Computed values

We ran HSE06 hybrid DFT on a Si-site vacancy paired with a C-on-Si antisite defect in 4H-carborundum (in its lowest form at each charge) (remark: the spin is unsure; not checked against measurements) and found that its lowest of the three principal elastic dipole components, charge -1, Fermi level pinned to the VBM (positive = lattice dilation) is -13.9 eV, its elastic dipole P<sub>mid</sub> (intermediate eigenvalue, positive for outward expansion of the crystal), charge -1, E<sub>F</sub> = VBM is -12.4 eV and its largest principal elastic dipole component, q = -1, Fermi level referenced to and set at the VBM (positive sign for lattice dilation) is -4.3 eV.
We ran r2SCAN meta-GGA on Si on the As site paired with a Ga-on-As antisite defect in zinc blende gallium monoarsenide in F-43m (in its lowest form at each charge) (remark: the spin is unsure) and found that its lowest of the three principal elastic dipole components, charge +1, Fermi level pinned to the VBM (positive = lattice dilation) is -2.7 eV, its elastic dipole P<sub>mid</sub> (intermediate eigenvalue, positive for outward expansion of the crystal), charge +1, E<sub>F</sub> = VBM is 4.3 eV and its largest principal elastic dipole component, q = +1, Fermi level referenced to and set at the VBM (positive sign for lattice dilation) is 4.7 eV.
When Sr on the Hf site paired with N on the O site in ferroelectric orthorhombic hafnium(IV) oxide (in its lowest form at each charge) is calculated with DD-r2SCAN (remark: not checked against measurements), the lowest of the three principal elastic dipole components, charge -1, Fermi level pinned to the VBM (positive = lattice dilation) is 13.6 eV, the elastic dipole P<sub>mid</sub> (intermediate eigenvalue, positive for outward expansion of the crystal), charge -1, E<sub>F</sub> = VBM is 21.4 eV and the largest principal elastic dipole component, q = -1, Fermi level referenced to and set at the VBM (positive sign for lattice dilation) is 24.6 eV.
We ran HSEsol on Li on Ga's site next to S on N's site in wurtzite GaN in P63mc (in its lowest form at each charge) (remark: not checked against measurements) and found that its lowest of the three principal elastic dipole components, charge +1, Fermi level pinned to the VBM (positive = lattice dilation) is 9.5 eV, its elastic dipole P<sub>mid</sub> (intermediate eigenvalue, positive for outward expansion of the crystal), charge +1, E<sub>F</sub> = VBM is 17.8 eV and its largest principal elastic dipole component, q = +1, Fermi level referenced to and set at the VBM (positive sign for lattice dilation) is 19.5 eV.
When Zr on the Al site paired with Hf on the Al site in α-aluminum(III) oxide (in its lowest form at each charge) is calculated with HSE06 hybrid DFT (remark: the supercell may bias an open shell's anisotropy; not checked against measurements), the lowest of the three principal elastic dipole components, charge +1, Fermi level pinned to the VBM (positive = lattice dilation) is 32.5 eV, the elastic dipole P<sub>mid</sub> (intermediate eigenvalue, positive for outward expansion of the crystal), charge +1, E<sub>F</sub> = VBM is 36.2 eV and the largest principal elastic dipole component, q = +1, Fermi level referenced to and set at the VBM (positive sign for lattice dilation) is 36.2 eV.